First-principles data

1. 4H-CSi, pair made of a P substitutional on Si and a Si monovacancy, h and k Si sites, moment 2 μB for q = +1 and 3 μB for q = 0, metastable structure for q = +1: HSE06 (remark: the same atoms are lower as another defect; may be a broken-symmetry spin state; the spin is unsure; such values missed their lab check) E(q = +1, R<sub>eq</sub> of q = 0) − E(q = +1, R<sub>eq</sub> of q = +1) 0.27 eV, S<sub>HR</sub> in charge state +1, from the geometry of charge state 0 4.2, effective phonon energy ħΩ in charge state +1, along the +1/0 configuration coordinate 54 meV, E(q = 0, R<sub>eq</sub> of q = +1) − E(q = 0, R<sub>eq</sub> of q = 0) 0.26 eV, S<sub>HR</sub> in charge state 0, from the geometry of charge state +1 4.1, effective phonon energy ħΩ in charge state 0, along the +1/0 configuration coordinate 51 meV
2. diamond cubic Si [Fd-3m], B on Si's site next to Se on Si's site, net spin 0 μB at charge +1 and 1 μB at charge 0: r²SCAN (remark: such values missed their lab check) E(q = +1, R<sub>eq</sub> of q = 0) − E(q = +1, R<sub>eq</sub> of q = +1) 0.03 eV, S<sub>HR</sub> in charge state +1, from the geometry of charge state 0 0.73, effective phonon energy ħΩ in charge state +1, along the +1/0 configuration coordinate 36 meV, E(q = 0, R<sub>eq</sub> of q = +1) − E(q = 0, R<sub>eq</sub> of q = 0) 0.03 eV, S<sub>HR</sub> in charge state 0, from the geometry of charge state +1 0.71, effective phonon energy ħΩ in charge state 0, along the +1/0 configuration coordinate 35 meV
3. monoclinic HfO<sub>2</sub> [P2<sub>1</sub>/c, monoclinic], pair made of a W substitutional on Hf and an O monovacancy, O site, CN = 4 (Hf), d<sub>avg</sub> = 2.20 Å, M = 2 μB (q = 0), 3 μB (q = -1), metastable at q = -1: HISS (remark: such values missed their lab check) E(q = 0, R<sub>eq</sub> of q = -1) − E(q = 0, R<sub>eq</sub> of q = 0) 0.88 eV, S<sub>HR</sub> in charge state 0, from the geometry of charge state -1 26, effective phonon energy ħΩ in charge state 0, along the 0/-1 configuration coordinate 26 meV, E(q = -1, R<sub>eq</sub> of q = 0) − E(q = -1, R<sub>eq</sub> of q = -1) 0.82 eV, S<sub>HR</sub> in charge state -1, from the geometry of charge state 0 24, effective phonon energy ħΩ in charge state -1, along the 0/-1 configuration coordinate 26 meV
4. rutile SnO2 [P42/mnm], P on O's site, net spin 0 μB at charge +7 and 1 μB at charge +6, in a metastable form at charge +6: r²SCAN (remark: it has rearranged away from the named sites; one charge is never the lowest (negative U); an unsure charge correction; from an extrapolated curve; such values missed their lab check) E(q = +6, R<sub>eq</sub> of q = +7) − E(q = +6, R<sub>eq</sub> of q = +6) 0.58 eV, S<sub>HR</sub> in charge state +6, from the geometry of charge state +7 21
5. θ-Al<sub>2</sub>O<sub>3</sub> [C2/m, monoclinic], O monovacancy, O site, CN = 3 (Al), d<sub>avg</sub> = 1.79 Å, M = 1 μB (q = +1), 0 μB (q = 0), metastable at q = +1: HSE06 (remark: one charge is never the lowest (negative U); such values missed their lab check) E(q = +1, R<sub>eq</sub> of q = 0) − E(q = +1, R<sub>eq</sub> of q = +1) 1.52 eV, S<sub>HR</sub> in charge state +1, from the geometry of charge state 0 29, effective phonon energy ħΩ in charge state +1, along the +1/0 configuration coordinate 45 meV, E(q = 0, R<sub>eq</sub> of q = +1) − E(q = 0, R<sub>eq</sub> of q = 0) 1.60 eV, S<sub>HR</sub> in charge state 0, from the geometry of charge state +1 27, effective phonon energy ħΩ in charge state 0, along the +1/0 configuration coordinate 51 meV
6. β-Ga2O3 [C2/m], As on Ga's site, on the Ga site with 4 O neighbours at a mean 1.84 Å, net spin 0 μB at charge +2 and 1 μB at charge +1: r²SCAN (remark: one charge is never the lowest (negative U); such values missed their lab check) E(q = +2, R<sub>eq</sub> of q = +1) − E(q = +2, R<sub>eq</sub> of q = +2) 1.92 eV, S<sub>HR</sub> in charge state +2, from the geometry of charge state +1 41, effective phonon energy ħΩ in charge state +2, along the +2/+1 configuration coordinate 44 meV, effective phonon energy ħΩ in charge state +1, along the +2/+1 configuration coordinate 41 meV
7. low quartz (O<sub>2</sub>Si), pair made of a Hf substitutional on Si and a F interstitial defect, total magnetic moment 1 μB for q = 0 and 0 μB for q = -1, metastable configuration at q = -1: r²SCAN (remark: from an extrapolated curve; such values missed their lab check) E(q = 0, R<sub>eq</sub> of q = -1) − E(q = 0, R<sub>eq</sub> of q = 0) 1.05 eV, S<sub>HR</sub> in charge state 0, from the geometry of charge state -1 29
8. hexagonal GaN, pair made of a Fe substitutional on Ga and a H interstitial defect, total magnetic moment 5 μB for q = +1 and 4 μB for q = 0, metastable configuration at q = 0: DD-r2SCAN (remark: a lower electronic state was found; such values missed their lab check) E(q = +1, R<sub>eq</sub> of q = 0) − E(q = +1, R<sub>eq</sub> of q = +1) 0.73 eV, S<sub>HR</sub> in charge state +1, from the geometry of charge state 0 23, effective phonon energy ħΩ in charge state +1, along the +1/0 configuration coordinate 27 meV, E(q = 0, R<sub>eq</sub> of q = +1) − E(q = 0, R<sub>eq</sub> of q = 0) 0.98 eV, S<sub>HR</sub> in charge state 0, from the geometry of charge state +1 29, effective phonon energy ħΩ in charge state 0, along the +1/0 configuration coordinate 30 meV